Computed values

Crystal; Case; Theory; Remark; Result
Si0.5Ge0.5(100)-(2×1) surface, each dimer atom capped by one F; etch step (*Si)2(*SiF)GeF + HF(g) → (*Si)(*SiF)GeF2 + *SiH (HF breaking the Ge-Si back bond), site with one Ge atom initially bonded to one F (1.74 Å) and three Si (2.40, 2.41, 2.46 Å), 1.22 nm² surface cell; r²SCAN+rVV10; one random arrangement of the alloy; "interatomic Ge-F distance in the activated complex (bond made by the reaction) 1.98 Å; interatomic Si-H distance in the activated complex (bond made by the reaction) 1.91 Å; r(F-H) at the TS, bond broken 1.09 Å; r(Ge-Si) at the TS, bond broken 3.01 Å; lower bound for the TS imaginary mode (magnitude) 508 cm⁻¹"
clean RuAl(110) slab; "surface Ru atom (bonded to 6 Al and 4 Ru, and to C and W of the adsorbate; 0.1 Å above the adsorbate-free surface's top heavy atom; one of 2 alike) beside reacted W(CO)6 (split into C4O4W (on Al and Ru) and 2 × CO (on Ru)), areal coverage of 1.00 per square nanometer"; PBEsol ΔSCF on r²SCAN+rVV10 geometries; "its lab check passed, but had no case like this; other products may be lower"; Ru 3d5/2 BE shift from the substrate signal 0.45 eV
Magnéli phase V5O9; -; RPBE//rev-vdW-DF2; "not checked against measurements; open d shells are described poorly without a U"; "harmonic formation free energy at 200 °C relative to solid V and gaseous O2 at 1 bar -1.871 eV atom⁻¹; harmonic formation free energy at 300 °C relative to solid V and gaseous O2 at 1 bar -1.810 eV atom⁻¹; harmonic formation free energy at 400 °C relative to solid V and gaseous O2 at 1 bar -1.751 eV atom⁻¹"
c-silicon; (S_Si + B_Si) complex, charge 0, spin 1/2, about C3v symmetry, nucleus: Si with 1 B at 2.02 Å and 3 Si at 2.36 to 2.38 Å, 2.02 Å from the atom with the most spin, mean of 3 alike; DD-PBE0 on HSE06 geometries; probably depends on the cell's size; integrated spin magnetization in the atom's Voronoi volume 0.012 electrons
Mo(NH2)Br4* → Mo(HBr)(NH)Br3* on the Mo/N-terminated β-Mo2N(001) surface; -; optB88-vdW//rev-vdW-DF2; the same calculation in rev-vdW-DF2 missed its lab check; energy barrier for the surface reaction from the adsorbed initial state 1.74 eV
Sn_3/TiN(111)-Ti (clean surface, Ti-terminated); before reaction with the surface; RPBE; "the same calculation in r2SCAN+rVV10 missed its lab check; a much lower form may have been missed; the program warned about an electronic state; the slab's magnetism may be an artefact"; energy of the heaped or upright form less the flat-lying form 4.65 eV
AlN in the B4 (wurtzite) structure; ε = -3% (biaxial), (0001) film, collective wurtzite-to-wurtzite inversion via the layered-hexagonal geometry; r²SCAN+rVV10; -; "volume per cation site at the transition state 17.94 Å^3; c/a ratio at the transition state 1.518; calculated energy gap (at the transition state) 4.5 eV"
thermal atomic layer deposition of Ru on Ru(10-15) from RuO4 and NH3, with RuO4 dosed first; doses: 10 Pa for 2 s then 100 Pa for 10 s, with 5 s purges; a mean-field microkinetic model on optB88-vdW//rev-vdW-DF2 (worse than guessing on published processes); "this model missed its lab check; every site acts as a step edge in the model; self-limited growth"; net Ru growth per cycle at 300 °C 3.7 atoms/nm²
individual Sn adatom on monolayer graphene; -; transition-state theory on PBEsol with r²SCAN+rVV10's prefactor; "the same calculation in r2SCAN+rVV10 missed its lab check on barriers; only a scale, as the barrier is under 3 kT"; "rate constant k_hop(25 °C) per path, easiest direction 3.2e+11 s⁻¹; rate constant k_hop(100 °C) per path, easiest direction 3.4e+11 s⁻¹; rate constant k_hop(250 °C) per path, easiest direction 3.6e+11 s⁻¹; rate constant k_hop(400 °C) per path, easiest direction 3.7e+11 s⁻¹"
clean W(110); "Cl atom (bonded to Hf, and to W of the surface; one of 3 alike) of intact adsorbed HfCl4, areal coverage of 0.88 per square nanometer"; RPBE ΔSCF on r²SCAN+rVV10 geometries; not checked against measurements; Cl 2p3/2 binding energy plus the adsorbate-free surface's work function minus the 2p3/2 binding energy of Cl bonded to Hf in gaseous HfCl4 -2.59 eV
cleavage of the Si–Cl bond by water, assisted by HF, in the Si(SiH3)3–Cl cluster model of halogen-etched silicon in aqueous solution; extra explicit waters: 3, etchant: 1 M, mechanism: direct (no adduct), path: alternative to the lowest found; PBE0-D3(BJ)/SMD//B3LYP-D4; this method missed its lab check; Gibbs energy of activation at 25 °C taken as the largest increase from the reactants or any preceding minimum 43.4 kJ mol⁻¹
SnF4 (001); ligand transfer F* + TiCl4 → Cl* + TiFCl3, which hands Cl to a top Sn atom (originally bonded to 6 F), 1.65 nm^2 surface supercell; HSE06-D3(BJ)//r²SCAN+rVV10; r2SCAN+rVV10 missed its lab check on barriers; "Ea from the adsorbed state 0.36 eV; relative energy of the transition state, with the separated reactants as zero -0.04 eV; barrier for the reverse step, starting from the adsorbed products 1.04 eV; effective barrier including desorption, defined as the largest rise from any state to a later state 0.51 eV"
polar Pca2₁ phase of HfO2 with 3.12 cat.% Ca and compensating vacancies on 1.56% of O sites; fully relaxed, single Hf31CaO63 SQS; r²SCAN+rVV10; not checked against measurements; "lattice parameter a 5.235 Å; lattice constant b 5.021 Å; c-axis length 5.063 Å"
amorphous InGaZnO4 with an amorphous SiO2 overlayer; "In atom (bonded to 5 O at 1.98 to 2.43 Å; 3.3 Å from the defect's centre; 0.7 Å into the amorphous SiO2 from the interface) at an O vacancy (charge 0; 1.3 Å into the amorphous InGaZnO4 from the interface) in a stack"; PBEsol ΔSCF on HSE06 geometries; "atoms' shifts narrowly missed their lab check; one small model of the interface; includes a wider rearrangement of the stack"; "In 3d chemical shift relative to the same atom in the absence of the defect 0.46 eV; initial-state In 3d binding energy shift relative to the same atom in the defect-free structure 0.48 eV; final-state contribution to the In 3d core-level shift relative to the same atom without the defect -0.02 eV"
interstitially incorporated Rb in amorphous SiO2; Fermi energy at midgap; DD-PBE0 on r²SCAN geometries; "not checked against measurements; a learned potential made the glass"; equilibrium charge state 1 e
Pd on W's site in free-standing monolayer 2H-WSe2; -; r²SCAN+rVV10; "a lower bound, as the guest's own compounds aren't counted; not checked against measurements"; "E_f (q = 0, W-rich, μ_Pd = μ(fcc Pd)) 3.63 eV; E_f (q = 0, Se-rich, μ_Pd = μ(fcc Pd)) 2.01 eV"
H2Se on hydroxylated α-cristobalite SiO2(101) with 4.9 Q3 silanols per nm²; adsorbed as the whole molecule, 0.61 per square nanometre; RPBE-D3//r²SCAN+rVV10; the same calculation in r2SCAN+rVV10 missed its lab check; adsorption energy, defined as E(adsorbate/surface) − E(surface) − E(free adsorbate) -0.38 eV
slab model of the tetragonal ZrO2 (110) surface (P42/nmc, free-standing, 6 cation layers); 1×2 slab supercell, both faces clean, symmetry constraints on, (hkl) in the 3.6 × 3.6 × 5.2 Å setting; r²SCAN+rVV10; "the same calculation in HSE06 missed its lab check; keeps its phase only while its symmetry is held; the k-mesh can miss a band edge"; IP (bulk VBM, average of both sides) 8.40 eV
InGaZnO4 (amorphous); "O atom (bonded to 2 In and 2 Ga; 3.30 Å from the defect) at an O vacancy holding one H (charge +1; as H on metal; the missing O was bonded to 1 In, 1 Ga and 2 Zn; nearest metals Ga at 2.0 Å, Zn at 2.2 Å, Zn at 2.4 Å, In at 3.0 Å and Ga at 3.1 Å)"; r2SCAN; "not checked against measurements; a learned potential made the glass; without the cell's charged background, about 0.2 eV higher per unit of positive charge; with the core hole its sign may differ"; "initial-state O 1s core-level binding energy shift relative to the O average in the defect-free film 0.02 eV; initial-state O 1s core-level shift (CLS) from the same atom's binding energy in the pristine structure 0.19 eV"
amorphous Ta2O5 with 4.7 OH per nm²; tetrakis(dimethylamido)hafnium adsorbed, 1.27 nm² cell; transition-state theory on rev-vdW-DF2//r²SCAN+rVV10; "not checked against measurements; one patch of a glass that a learned potential made; the slab has a lower form"; "Arrhenius activation energy Ea,des for desorption of the intact molecule, T = 250 °C 1.68 eV; log10[k_des,mol (s⁻¹)] at 150 °C 2.8; log10[k_des,mol (s⁻¹)] at 250 °C 6.7; log10[k_des,mol (s⁻¹)] at 350 °C 9.2; log10[k_des,mol (s⁻¹)] at 450 °C 11.1"
a-Al2O3 with an OH site density of 7.2 sites/nm²; "MoF6 adsorbed on a full inhibitor layer of butylphosphonic acid (bound by BuPO3H2 + OH* → PC4H10O3* + H2O; 5.4 per nm²), less one molecule per cell,, simulation cell cross-section 1.11 nm²"; r²SCAN+rVV10; "not checked against measurements; includes a rearrangement of the surface; one patch of a glass that a learned potential made; the reference layer relaxed to a lower form; the slab has a lower form"; adsorption energy of the intact molecule, negative when bound -0.97 eV
Sc(C2H4)Br2* dissociation into ScBr2* and C2H4* on the Al/Sc-terminated Al3Sc(111) surface; -; optB88-vdW//rev-vdW-DF2; this method puts whole depositions too far uphill; reaction energy for separately adsorbed reactants and products 0.07 eV
dissociative ionization of gaseous ReO2Cl into ReOCl + O⁺ + 2 e⁻ by electron impact; -; PBE0-D3(BJ)//ωB97X-D3(BJ); not checked against measurements; thermochemical threshold at 0 K 20.45 eV
rock salt magnesia; In_Mg, charge state +1, free-carrier scattering neglected; PBEsol (partly with r²SCAN force constants) + T-matrix and Boltzmann transport; "the same calculation in r2SCAN missed its lab check on dopants that give free carriers; the defect's scattering is probably a little low"; "phononic thermal conductivity at 300 K with 1 × 10¹⁷ defects per cubic centimeter 54.2 W/mK; phonon thermal conductivity at 300 K and a defect density of 1 × 10¹⁸ cm⁻³ 53.9 W/mK; lattice thermal conductivity at 300 K for a defect concentration of 1 × 10¹⁹ cm⁻³ 51.7 W/mK; lattice thermal conductivity κL (300 K, 1e20 defects/cm³) 40.6 W/mK; lattice thermal conductivity κL (300 K, 1e21 defects/cm³) 18.8 W/mK"